* calcium metavanadate (CaV2O6) in C2/m: r2SCAN r2SCAN-BTE phonon thermal conductivity at 300 K, maximised over all directions 6.88 W/m-K
* chalcopyrite BeGeAs2: r2SCAN r2SCAN-BTE phonon thermal conductivity at 300 K, maximised over all directions 46.43 W/m-K, r2SCAN gain in phonon thermal conductivity at 300 K with all elements monoisotopic 5.9 %
* NaGeIO6 in P312: r2SCAN r2SCAN-BTE phonon thermal conductivity at 300 K, maximised over all directions 15.82 W/m-K
* stannic sulfate (Sn(SO4)2) in C2/c: r2SCAN+rVV10 r2SCAN-BTE phonon thermal conductivity at 300 K, maximised over all directions 2.69 W/m-K
* Ga2SnTe in I-42d: r2SCAN+rVV10 r2SCAN-BTE phonon thermal conductivity at 300 K, maximised over all directions 9.71 W/m-K
* KLaSe2 in R-3m: r2SCAN r2SCAN-BTE phonon thermal conductivity at 300 K, maximised over all directions 5.17 W/m-K
* AgInSnS4 in Imma: r2SCAN+rVV10 r2SCAN-BTE phonon thermal conductivity at 300 K, maximised over all directions 2.59 W/m-K
* La3NS3 in Pnma: r2SCAN r2SCAN-BTE phonon thermal conductivity at 300 K, maximised over all directions 3.61 W/m-K